Computed values

the aqueous equilibrium [ReO2F3(H2O)] + HF ⇌ [ReO2F3(HF)] + H2O by PBE0-D3(BJ)/SMD//B3LYP-D4 with no outer waters (remark: not checked against measurements, and ωB97M-V/SMD's mean absolute error on binding constants is 8.1 log units) -> log K at 25 °C -8.0
amorphous Si3N4 surface with 4.3 NH2 and 4.3 NH groups per nm² after WCl5 reacts with N-H* to form N-WCl4* and release HCl, reaction WCl4* + H2 → WHCl3* + HCl, 1.16 nm² cell by r²SCAN+rVV10 (remark: its edge-sharing tetrahedra may be unusually reactive; one patch of a glass that a learned potential made; the slab has a lower form) -> d_W-H (new bond, product state) 1.71 Å
aqueous oxidation of the Ge-Ge bond of GeH(GeH3)(SiH3)-GeH3 (a cluster model of SiGe) by HO2⁻, 3 further explicit waters, etchant at 1 mol/L, one-step oxidation by ωB97M-V/C-PCM//B3LYP-D4 (remark: this method missed its lab check; probably too high, as this functional overestimates saddles with a long O-O bond) -> Gibbs energy of the transition state relative to the separated reactants (2 Ge-O bonds form, Ge-Ge breaks and O-O breaks, 25 °C) 116.7 kJ/mol
cleavage of one H atom from adsorbed CHNH2 to form CNH2* and H* on the Sc/Si termination of ScSi(010) (axes chosen so that c < a < b) by harmonic transition-state theory on optB88-vdW//rev-vdW-DF2 (remark: the same calculation in rev-vdW-DF2 missed its lab check on barriers; the program warned about an electronic state) -> log10 of the rate constant of the forward reaction in s⁻¹ at 200 °C 4.5, log10 of the rate constant of the forward reaction in s⁻¹ at 300 °C 6.0, log10 of the rate constant of the forward reaction in s⁻¹ at 400 °C 7.0, log10 of the backward rate constant in site⁻¹ s⁻¹ at 300 °C and unit coverages 4.6
short-circuited Rh/PbTiO3/Rh heterostructure (tetragonal P4mm film, all layers (001)-oriented), 17 cation planes thick, ending in TiO2, fcc Rh strained to fit the film, abrupt single-domain model, planes counted from the interface that the polarization points away from by r²SCAN+rVV10 (remark: not checked against measurements) -> DOS at the Fermi level in cation layer 1 0.077 per eV per cation, DOS at the Fermi level in cation layer 2 0.0070 per eV per cation, DOS at the Fermi level in cation layer 3 0.0022 per eV per cation, DOS at the Fermi level in cation layer 4 0.00028 per eV per cation, DOS at the Fermi level in cation layer 5 9.4e-05 per eV per cation, DOS at the Fermi level in cation layer 6 1.8e-05 per eV per cation
adsorbate-free hexagonal La2O3(0001), Cl atom (in Cl3Hf; bonded to Hf, and to 2 La of the surface) of the adsorbed product of the step HfCl4 → HfCl3* + Cl*, coverage 0.83 per nm² by r²SCAN ΔSCF on r²SCAN+rVV10 geometries (remark: not checked against measurements; the product may have lower forms; a little less sure, as it converged slowly) -> ΔBE(Cl 2p3/2) vs. Cl bonded to Hf in HfCl4(g) -2.89 eV, final-state component ΔE_final of the Cl 2p3/2 shift from Cl bonded to Hf in HfCl4 gas -1.24 eV
CCHC(C)CHCHCC adsorbed on CN-precovered Ru(0001) with 2.0 CN per nm², 1.02 nm² cell by optB88-vdW//rev-vdW-DF2 (remark: the same calculation in rev-vdW-DF2 missed its lab check on clean surfaces) -> E_form using CH4 gas and H2 gas as references 8.72 eV, adsorption energy difference from the bare surface (positive if weaker) 0.19 eV
an isolated pair of neutral Be and Na atoms, lowest electronic state found, spin-unrestricted by scalar-relativistic ωB97M-V (remark: unlike r2SCAN's) -> net number of unpaired electrons at 0.125 Å 1, net number of unpaired electrons at 0.15 Å 1